DFT results

Crystal & Space group & System & Functional & Remark & Formation energy E$_f$ [eV] \\
\hline
TiRhCoAl & P4mm & neutral Al vacancy, 32-atom cell, from the pure elements & vdW-DF2 & doubtful: it includes the strain energy of another functional's geometry & 1.1 \\
AlAs$_3$Ga$_5$P$_3$ & Pm & neutral As self-interstitial, 24-atom cell, from the pure elements & PBEsol & - & 3.3 \\